Calculated properties

We ran a mean-field microkinetic model on r2SCAN+rVV10//rev-vdW-DF2 (worse than guessing on published processes) on thermal ALD of Ni2Si on Ni-terminated δ-Ni2Si(100) (axes b < a < c) from NiCl2, then SiH3Cl (doses: 10 Pa for 2 s then 100 Pa for 10 s, with 5 s purges) (remark: this model missed its lab check; growth from the precursor alone may be false; some by-products' volatility is assumed; saturation is unsure, as dense layers rebuild the surface; unlimited, CVD-like growth from an endless supply of gas, off the film's composition; the amount may depend on the film's assumed reach) and found that its net Ni deposition per ALD cycle at 400 °C is 60 atoms/nm² and its net Si deposition per ALD cycle at 400 °C is 120 atoms/nm².

When thermal ALD of NiSi2 on Si-terminated NiSi2(111) from Ni(acac)2, then SiCl4, then H2 (doses: 10 Pa for 2 s then 100 Pa for 10 s then 100 Pa for 10 s, with 5 s purges, acac: acetylacetonate) is calculated with a mean-field microkinetic model on r2SCAN+rVV10//rev-vdW-DF2 (worse than guessing on published processes) (remark: this model missed its lab check; the model has no sink for the precursor's carbon, so any that stays limits growth; some by-products' volatility is assumed; saturation is unsure, as dense layers rebuild the surface; no growth of NiSi2, with solid SiO2 favoured; that may be false, as this functional puts deposition too far uphill; not yet steady), the net Ni deposition per ALD cycle at 200 °C is 0.00 atoms/nm², the net Si deposition per ALD cycle at 200 °C is 0.00 atoms/nm², the net Ni deposition per ALD cycle at 300 °C is 0.00 atoms/nm², the net Si deposition per ALD cycle at 300 °C is 0.00 atoms/nm², the net Ni deposition per ALD cycle at 400 °C is 0.016 atoms/nm² and the net Si deposition per ALD cycle at 400 °C is 0.033 atoms/nm².